Crystal; Space group; Functional; Remark; Result
rhombohedral W₄V; No. 166; HSEsol+SOC; -; calculated E_g 0.00 eV
monoclinic ordered Cs₀.₂₅Rb₀.₇₅I₂; No. 8; r2SCAN meta-GGA; -; "lowest zone-center optical phonon frequency (negative if imaginary) 13.90 cm^-1; mean clamped-ion dielectric constant 4.315; n_∞ (orientational average) 2.077"
hexagonal Ni₆HfGe; No. 187; GGA-PBEsol; -; "average DOS within approximately ±0.2 eV of the Fermi level 0.483 states/eV per atom; polycrystalline shear modulus in the Voigt-Reuss-Hill approximation 67.97 GPa; Young's modulus E in the Hill approximation 183.6 GPa; C11 309.4 GPa; C12 154.2 GPa; C13 142.7 GPa"
trigonal Sb₅AlN₃P₃; No. 156; GGA-PBEsol; "doubtful: it relaxed to a cell whose proportions differ from the given one's by over 8%; without LO-TO splitting"; highest-frequency Γ mode without LO–TO splitting 603 cm^-1